{"formula": "the gas-phase dissociation WCl2(OH)⁻ → WCl2⁻ + OH", "xc": "ωB97M-V//ωB97X-D3(BJ)", "remark": "not checked against measurements; a ground state's spin is unsure", "ΔE_diss(0 K) [eV]": 3.97}
{"formula": "amorphous InGaZnO4 with 6.9 OH/nm²", "case": "reaction O-[C3H9Si]* + MoO2Cl2 → O-MoO2Cl* + [C3H9Si]Cl at a full inhibitor layer of (dimethylamino)trimethylsilane (bound by SiMe3(NMe2) + H* → SiC3H9* + C2H7N; 3.4 per nm²), less one molecule per cell,, simulation cell cross-section 1.16 nm²", "xc": "r2SCAN+rVV10", "remark": "not checked against measurements; one patch of a glass that a learned potential made; other bonds change too; the slab has a lower form", "reaction energy with the products still adsorbed, referenced to the separated reactants [eV]": -0.94, "reaction energy including product desorption, relative to the separated reactants [eV]": -0.52}
{"formula": "electron-induced heterolytic cleavage BFBr → BBr⁺ + F⁻ in the gas phase", "xc": "r2SCAN-D4//ωB97X-D3(BJ)", "remark": "not checked against measurements", "thermochemical reaction threshold ΔE(0 K) [eV]": 11.87}
{"formula": "CsCl-type PtSc", "case": "r2SCAN-relaxed structure", "xc": "r2SCAN+SOC + Boltzmann transport with a constant mean free path", "remark": "not checked against measurements; the lattice has imaginary phonons at 295 K in one or more functionals", "Δρ⊥/ρ0 (orbital, averaged over three axes, Bλ = 100 T·nm) [%]": 0.33, "Δρ⊥/ρ0 (orbital, averaged over three axes, Bλ = 1000 T·nm) [%]": 13, "relative resistivity change from orbital motion in a longitudinal magnetic field, averaged over three axes at Bℓ = 100 T nm [%]": 0.072, "relative resistivity change from orbital motion in a longitudinal magnetic field, averaged over three axes at Bℓ = 1000 T nm [%]": 3.7}
{"formula": "the gas-phase reaction AlH(CH3)2 → Al(CH3) + CH4", "xc": "transition-state theory on r2SCAN-D4//PBE0-D3(BJ) with Lindemann falloff", "remark": "the same calculation in ωB97M-V missed its lab check on main-group rates", "lg(k/s⁻¹) at 300 °C in 100 Pa of N2": -13.2}
{"formula": "AlH3Cl adsorbed on Ru(0001)", "xc": "optB88-vdW//rev-vdW-DF2", "remark": "the same calculation in rev-vdW-DF2 missed its lab check", "formation energy referenced to solid Al and gas-phase HCl and H2 [eV]": -4.40}
{"formula": "HCHO* → HCO* + H* on the Si-terminated CoSi2(111) surface", "xc": "rev-vdW-DF2", "C–H distance in the transition state, breaking bond [Å]": 1.57, "ν_imag of the transition state (magnitude, slab frozen) [cm⁻¹]": 854, "Bader charge on the adsorbate in the transition state (net) [e]": -1.24, "zero-point vibrational energy correction to the forward reaction barrier [eV]": -0.15}
{"formula": "restructured a-Si3N4 with NH2 and NH groups after adsorption of 1.7 HF molecules per nm²", "case": "1.16 nm^2 surface supercell", "xc": "r2SCAN+rVV10", "remark": "a rebuilt layer, which a real surface needn't reach; from a provisional projection; one patch of a glass that a learned potential made", "initial-state average ICOHP of the back bonds to Si left unbroken, for surface N that gains 1 added H neighbours [eV]": -7.58, "mean ICOHP of the intact N–Si back bonds after modification, for surface N bonded to 1 added H [eV]": -8.32}
{"formula": "diamond cubic elemental silicon", "case": "defect pair of substitutional Pt and a C interstitial defect (Pt_Si–C_i), charge -1, spin 1/2, about Cs symmetry, nucleus: Si with 4 Si at 2.34 to 2.36 Å, 3.24 Å from the atom with the most spin, mean of 2 alike", "xc": "DD-PBE0 on HSE06 geometries", "spin density integrated over the atom's Voronoi cell [electrons]": 0.034}
{"formula": "clean C54 TiSi2(001) surface", "case": "N atom (bonded to 2 H and N) of intact adsorbed N2H4, adsorbed at a surface density of 0.64 × 10¹⁴ per cm²", "xc": "r2SCAN on r2SCAN+rVV10 geometries", "remark": "the thin slab distorts; the surface is metastable, as it has a lower form", "atoms-in-molecules (AIM) charge on N in the ground state [e]": -0.77, "Bader charge on N in the core-hole state, including the charge of the hole [e]": -0.95, "number of electrons gained by the adsorbate on core-hole formation from Bader analysis, which overestimates the charge transfer": 0.54}
{"formula": "180° wall between polar domains on the (21-30) plane of wurtzite BeO", "case": "stepped IDB* (a kink each 2½ cells), propagating through movement of those kinks, under +2% c-plane biaxial strain", "xc": "GGA-PBEsol", "remark": "not checked against measurements", "domain wall energy [mJ/m²]": 227.7, "domain-wall migration barrier per unit area [mJ/m²]": 164.5, "change in polarization across the domain wall [μC cm⁻²]": 235.9}
{"formula": "Cu (copper)", "sg": "Fm-3m, no. 225", "case": "atomic Se adsorbate on the (111)-oriented surface, unreconstructed stepped (332) surface, 11.7 Å wide terraces, close-packed B steps with triangular microfacets, Se adsorbed in fcc hollows at the terrace center every 7.6 Å parallel to the step, each bound to 3 terrace Cu", "xc": "GGA-PBEsol", "Δz above the unrelaxed top layer of the terrace [Å]": 1.74, "shortest selenium-copper distance [Å]": 2.32}
{"formula": "CuHfSi2", "sg": "P4/nmm, no. 129", "case": "r2SCAN-relaxed structure", "xc": "r2SCAN+SOC", "ballistic conductance per unit area across the (001) plane [×10¹⁵ S/m²]": 0.400, "ballistic conductance per unit area across the (100) plane [×10¹⁵ S/m²]": 0.553, "ballistic conductance per unit area across the (110) plane [×10¹⁵ S/m²]": 0.511, "ballistic conductance per unit area across the (101) plane [×10¹⁵ S/m²]": 0.543, "ballistic conductance per unit area across the (111) plane [×10¹⁵ S/m²]": 0.513}
{"formula": "aqueous-phase scission of the silicon–germanium bond in Si(OH)3-GeH3 (a molecular model for SiGe) by the HF2⁻ ion", "case": "with 3 extra explicit water molecules and 1 M etchant, via an associative route", "xc": "PBE0-D3(BJ)/SMD//B3LYP-D4", "remark": "this method missed its lab check; ωB97M-V's barriers for Ge and SiGe are far above those from measured etch rates", "Δ‡G at 25 °C (greatest increase from the reactants or any preceding local minimum) [kJ/mol]": 47.5, "log10 of the pseudo-first-order Eyring rate constant per bond in s⁻¹ at 25 °C and 1 mol/L etchant": 4.5}
{"formula": "electron-induced heterolytic cleavage AlFBr → AlF⁺ + Br⁻ in the gas phase", "xc": "r2SCAN-D4//ωB97X-D3(BJ)", "remark": "not checked against measurements", "thermochemical reaction threshold ΔE(0 K) [eV]": 8.67}
{"formula": "the reaction AlH2(N(CH3)3)* → AlH(N(CH3)3)* + H* on W(110)", "xc": "rev-vdW-DF2", "remark": "this method puts whole depositions too far uphill", "reaction energy at infinite separation of the adsorbed species [eV]": -0.17}
{"formula": "electron-induced heterolytic cleavage PdO(OH) → Pd(OH)⁺ + O⁻ in the gas phase", "xc": "r2SCAN-D4//ωB97X-D3(BJ)", "remark": "not checked against measurements", "thermochemical reaction threshold ΔE(0 K) [eV]": 10.75}
{"formula": "a shorted capacitor of polar (Pca21) Hf0.5Zr0.5O2 (001) between W(110) electrodes", "case": "8 cation planes thick, ordered alloy, bcc W strained to fit the film, abrupt single-domain model, polarization counted from cubic fluorite, with 1 O added for each outermost cation at its top interface, polarized away from the top interface, planes counted from the interface that the polarization points away from", "xc": "r2SCAN+rVV10", "remark": "not checked against measurements", "layer-averaged cation Bader charge (cation layer 1) [e]": 2.66, "layer-averaged cation Bader charge (cation layer 2) [e]": 2.67, "layer-averaged cation Bader charge (cation layer 3) [e]": 2.67, "layer-averaged cation Bader charge (cation layer 4) [e]": 2.67, "layer-averaged cation Bader charge (cation layer 5) [e]": 2.67, "layer-averaged cation Bader charge (cation layer 6) [e]": 2.67}
{"formula": "excess Na atom in non-crystalline Si4O5N2", "case": "net charge 0, mean of per-cell minimum-energy sites", "xc": "DD-PBE0 on r2SCAN geometries", "remark": "not checked against measurements; a learned potential made the glass; charge or spin leaves the guest in some cells", "dissolution energy with respect to a free Na atom [eV]": -1.86}
{"formula": "reaction TiHCpCl2* → TiCpCl2* + H* on Al-terminated γ-TiAl(110)", "xc": "RPBE//rev-vdW-DF2", "remark": "may include the slab's own magnetism; no saddle was found on the path", "energy barrier of the proposed pathway from the adsorbed reactant [eV]": 0.01}
{"formula": "the gas-phase ligand exchange Al(CH3)3 + AlI3 → Al(CH3)2I + Al(CH3)I2", "xc": "r2SCAN-D4//ωB97X-D3(BJ)", "remark": "not checked against measurements", "H(products) − H(reactants) at 298 K [kJ/mol]": -30.8}
{"formula": "interstitial H in a non-crystalline In-Ga-Zn mixed oxide (In:Ga:Zn = 1:3:6 by moles of metal)", "case": "154-atom model no. 5", "xc": "HSE06 (relaxed in HSE06) + transition-state theory with r2SCAN prefactors", "remark": "a learned potential made the glass; the activation energy is too high, to judge by measurements", "activation energy of the defect diffusion coefficient, charge +1, 100–400 °C [eV]": 1.12, "log₁₀(D₀ / cm² s⁻¹) for charge state +1, 100–400 °C": -2.2}
{"formula": "α-cristobalite SiO2(101) with 4.9 Si-H per nm²", "case": "etch step (*O)3SiH + HF(g) + NH3(g) → (*O)2SiHF + *OH + NH3(g) (HF breaking the Si-O back bond, with NH3 as the proton's relay), supercell cross-section 1.63 nm²", "xc": "HSE06-D3(BJ)//r2SCAN+rVV10 with a ωB97M-V cluster correction", "remark": "r2SCAN+rVV10 missed its lab check on barriers; a higher saddle may lie on the way; the saddle covers only a later part of the step", "reaction barrier measured from the adsorbed initial state [eV]": 0.56, "energy of the transition state with respect to the infinitely separated reactants [eV]": -0.29}
{"formula": "the reaction SiH3F* → SiH2F* + H* on Ir(211)", "xc": "harmonic transition-state theory on r2SCAN+rVV10//rev-vdW-DF2", "remark": "the same calculation in rev-vdW-DF2 missed its lab check on barriers; a pose with a barely broken bond is lower; it probably has a faster way to split; no saddle was found on the path", "log10 of the site-normalized backward rate constant in s⁻¹ at unit coverages, 300 °C": -4.6}
{"formula": "cubic gallium monophosphide", "case": "defect pair of a vacancy on the P sublattice and a H interstitial defect (V_P–H_i), most stable configuration of each charge state", "xc": "DD-r2SCAN", "remark": "not checked against measurements", "lowest eigenvalue of the elastic dipole tensor in charge state +2, with the Fermi level at the VBM (positive for lattice expansion) [eV]": 4.4, "intermediate principal component of the defect elastic dipole in charge state +2, Fermi energy at the valence-band maximum, positive for a defect that expands the host [eV]": 6.2, "most positive principal value of the elastic dipole tensor for charge state +2, Fermi level pinned at the VBM (positive for an expansive defect) [eV]": 6.2}
{"formula": "AlPdLi2", "sg": "F-43m, no. 216", "case": "r2SCAN-relaxed structure", "xc": "HSE", "resistivity–mean free path product, constant-λ approximation [×10⁻¹⁶ Ω m²]": 8.17}
{"formula": "intermediate in the aqueous cleavage of the Hf-N bond of Hf(OH)3-NHHf(OH)3 (a cluster model of the oxidised surface of a nitride of Hf) by HF with H3O⁺", "case": "3 further explicit waters, etchant at 1 mol/L, its parts already together, a path on which the metal first binds the new group; at this point: with the bond whole and a new group other than water on the metal", "xc": "ωB97M-V/SMD//B3LYP-D4", "Hf-N Wiberg bond order (bond to the leaving group)": 0.40, "IAO net charge q(Hf) of the central atom [e]": 1.78, "IAO charge on the leaving N [e]": -0.98, "new-bond Hf–F Wiberg index": 0.69}
{"formula": "non-polar orthorhombic (Pbcn) Hf0.5Zr0.5O2 with Sc on 6.25% of the cation sites and compensating vacancies on 1.56% of the O sites", "case": "clamped to the polar phase's (001) plane at -3% biaxial strain, in its own lowest orientation, one quasi-random Hf15Zr15Sc2O63 cell", "xc": "r2SCAN+rVV10", "remark": "not checked against measurements", "shortest pseudocubic lattice parameter [Å]": 4.889, "median of the three pseudocubic lattice parameters [Å]": 5.084, "longest pseudocubic lattice constant [Å]": 5.767}
{"formula": "sinoite (disilicon dinitride oxide)", "case": "defect pair of a vacancy on the Si sublattice and a H interstitial defect (V_Si–H_i), net charge -3 e", "xc": "r²SCAN", "remark": "such values missed their lab check; the frozen core may make Si's shifts 10 to 20% too large", "initial-state Si 2p BE shift vs. pristine bulk (one atom, 2.7 Å from defect center) [eV]": -1.89, "initial-state Si 2p core-level binding-energy shift relative to the perfect crystal, averaged over 2 atoms 2.9 Å from the defect center [eV]": -2.69, "initial-state Si 2p BE shift vs. pristine bulk (one atom, 3.1 Å from defect center) [eV]": -2.85, "initial-state Si 2p core-level binding-energy shift relative to the perfect crystal, averaged over 2 atoms 3.2 Å from the defect center [eV]": -2.84, "initial-state Si 2p BE shift vs. pristine bulk (one atom, 3.3 Å from defect center) [eV]": -2.78}
{"formula": "aqueous deprotonation with ligand loss [ZnF(H2O)5]⁺ → [ZnF(OH)(H2O)3] + H2O + H⁺", "xc": "r2SCAN-D4/SMD//B3LYP-D4 with 12 explicit outer waters", "remark": "the same calculation in ωB97M-V/SMD missed its lab check; the method's mean absolute error on like measurements is 2.6 log units", "acid ionization constant (pK_a) at 25 °C": 7.3}
{"formula": "AlSb (aluminium antimonide)", "sg": "F-43m, no. 216", "case": "B incorporated on the Sb sublattice (B_Sb), N_defect = 1e20 cm^-3, charge state -2, free-carrier scattering omitted", "xc": "PBEsol (partly with r2SCAN force constants) + T-matrix and Boltzmann transport", "remark": "the same calculation in r2SCAN missed its lab check on dopants that give free carriers; the defect's scattering is probably a little low", "κph at 300 K for a 20 nm phonon-boundary scattering length [W m⁻¹ K⁻¹]": 3.37, "κph at 300 K for a 100 nm phonon-boundary scattering length [W m⁻¹ K⁻¹]": 6.49, "κph at 300 K for a 1000 nm phonon-boundary scattering length [W m⁻¹ K⁻¹]": 12.8}
{"formula": "the gas-phase reaction Lu(NEt2)3 → Lu(NEt2)2 + NEt2", "xc": "r2SCAN-D4//PBE0-D3(BJ)", "remark": "not checked against measurements", "bond dissociation enthalpy, ΔH_298 [kJ/mol]": 336.2}